At the MS-PBEl level, In3AlSbAs3 (Amm2) shows an E_mix (ref. In3AlSb4 and In3AlAs4, both Amm2) of 10.73 meV atom⁻¹.